{"formula": "CaLaSr2Te4", "sg": "P2/m", "xc": "r²SCAN+rVV10", "N_4d(EF) of Sr in states/(eV·Sr atom)": 0.33, "N_3d(EF) of Ca in states/(eV·Ca atom)": 0.23, "N_5d(EF) of La in states/(eV·La atom)": 1.10, "N_4f(EF) of La in states/(eV·La atom)": 0.14, "N_5s(EF) of Te in states/(eV·Te atom)": 0.002, "N_5p(EF) of Te in states/(eV·Te atom)": 0.037}